Computed values

Within HSE06, vacancy-compensated Ni-doped ZrO2 (monoclinic, P21/c) with 9.38% Ni on cation sites and 4.69% vacancies on O sites (stress-free, one quasi-random Zr29Ni3O61 cell) is found to have a mean static permittivity (at fixed strain) of 18.3, a lowest principal static permittivity (at fixed strain) of 16.4, a middle principal static permittivity (at fixed strain) of 18.5 and a highest principal static permittivity (at fixed strain) of 20.0. Within RPBE + harmonic transition-state theory on rescaled r2SCAN geometries and vibrations, F interstitial migration in ScAl [Pm-3m, no. 221] (under 1 bar each of HF and H2, as if the solution stayed dilute and no compound formed) (remark: not checked against measurements) is found to have a log10 of the permeability in atoms/(m s) (100 °C) of 4.7, a log10 of the permeability in atoms/(m s) (400 °C) of 10.7 and a log10 of the permeability in atoms/(m s) (800 °C) of 13.5. gaseous AsH2(SH)⁺ (doublet, cation of: (sulfanyl)arsine) was studied in ωB97X-D3(BJ), where its zero-point energy equals 0.692 eV, its lowest harmonic wavenumber equals 366 cm-1 and its highest harmonic wavenumber equals 2708 cm-1. Within DD-r2SCAN, Si on In's site in bixbyite In2O3 [Ia-3] (in its lowest form at each charge) (remark: not checked against measurements) is found to have a relaxation volume (charge +1, Fermi level at the valence band top) of -15.5 Å³, a relaxation volume (charge +1, Fermi level at the conduction band bottom) of -9.8 Å³, a slope of the formation energy with tensile biaxial strain in the (001) plane (charge +1, Fermi level at the valence band top) of 178 meV/%, a slope of the formation energy with tensile strain under uniaxial stress along [110] (charge +1, Fermi level at the valence band top, minimum over orientations) of 40 meV/% and a slope of the formation energy with tensile strain under uniaxial stress along [110] (charge +1, Fermi level at the valence band top, maximum over orientations) of 83 meV/%. An N atom (in a molecule with no bond to the surface; bonded to 2 C and Si; accepting an H bond from O) of intact adsorbed SiMe3(NEt2) on α-cristobalite SiO2(101) with 4.9 Q³ silanols/nm² (coverage 0.61 per nm²) was studied in r2SCAN ΔSCF on r2SCAN+rVV10 geometries (remark: its lab check passed, but had no case like this), where its core-level N 1s binding energy (from the vacuum level of the adsorbate-free surface, calibrated to one measured line) equals 403.97 eV. A surface Hf atom (bonded to 5 F and 4 O; 2.1 Å below the surface's top heavy atom; one of 3 alike) of fluorinated (-111) facet of m-HfO2 (θ_F = 18.3 nm⁻²) was studied in PBEsol ΔSCF on r2SCAN+rVV10 geometries (remark: its lab check passed, but had no case like this; the surface is metastable, as it has a lower form; its calibration, in a metal, may not carry over; less sure for a transition metal in a compound), where its core-level Hf 4f7/2 binding energy (from the vacuum level, calibrated to one measured line) equals 24.58 eV. Within HISS, N on O's site in amorphous In-Ga oxide (In:Ga = 3:1) (at an O site originally bonded to In at 2.14 Å, In at 2.19 Å, In at 2.28 Å, Fermi level at the conduction band minimum, against ½N2 and ½O2) (remark: a learned potential made the glass; not checked against measurements, and a related check on crystals missed; one site in one model) is found to have a formation energy (charge +1) of 5.24 eV and a formation energy (charge -1) of 4.05 eV. Within HSE06, a Si atom (bonded to 4 O at 1.61 to 1.63 Å; 1.7 Å into the amorphous SiO2 from the interface) in a stack of SiO2 on the Si3N4 substrate (remark: one small model of the interface) is found to have an intrinsic-atomic-orbital (IAO) charge of Si (ground state) of 1.83 e. The reaction Si-CH3 + H2 → Si-H + CH4 of one molecule with one Si-CH3 bond in amorphous hydrogenated silicon carbide (a-SiC:H) containing 42 at.% hydrogen (Si40C44H60 model) (at one 1.89 Å bond picked for a low transition state, with the attacked Si bonded to 3 C and 1 Si, and the leaving C to 3 H and 1 Si at angles of 107°, 107° and 119° to the bond) was studied in PBE0-D3(BJ) on r2SCAN+rVV10 geometries (remark: barely checked against measurements; the glass is a bond-switching model; other bonds change too; probably about 0.2 eV too low, to judge by coupled cluster on molecules), where its transition-state energy (relative to the free gas and the empty glass) equals 2.62 eV and its activation barrier (from the molecule's lowest state beside the bond) equals 2.38 eV. Within HSE06//r2SCAN+rVV10, 4H-SiC(0001), with one H on each top Si atom, after adsorbing 6.1 O per nm² (0.98 nm² cell) (remark: a rebuilt layer, which a real surface needn't reach; on the hexagonally stacked one of this polytype's two terraces; r2SCAN+rVV10 missed its lab check on level shifts; this coverage is unstable against its neighbours, or a lower structure was missed) is found to have a shift of the vacuum level from the unmodified surface (against the potential deep in the slab) of -2.07 eV. An O atom (bonded to 3 Ga; 3.44 Å from the defect) at an O vacancy (charge 0; the missing O was bonded to 3 Ga; nearest metals Ga at 1.5 Å, Ga at 1.6 Å, Ga at 2.2 Å, Ga at 3.4 Å and Ga at 3.5 Å) in amorphous Ga2O3 was studied in HSE06 on r2SCAN geometries (remark: such values missed their lab check; a learned potential made the glass), where its quadrupole coupling C_Q of ¹⁷O equals 6.07 MHz. Within HSE06 on r2SCAN geometries, an O atom (bonded to 1 In, 1 Ga and 1 Zn at 1.83 to 2.15 Å) in amorphous In-Ga-Zn-O (In:Ga:Zn = 1:3:2) (defect-free, quenched sample 5) (remark: such values missed their lab check; a learned potential made the glass) is found to have a quadrupole coupling C_Q of ¹⁷O of 5.52 MHz.